Calculated properties

* Co at the Σ5 (310)[001] symmetric tilt grain boundary of Cu (fcc), substitutional at Cu site, 4.95 solute atoms/nm²: PBEsol + Landauer transport (remark: the same calculation in r2SCAN missed its lab check on pure metals' clean boundaries; the functionals differ widely on the added resistance; what a magnetic solute adds depends strongly on the functional) specific resistance of one spin channel alone (spin up) 0.370 fΩ m², specific resistance of one spin channel alone (spin down) 1.87 fΩ m²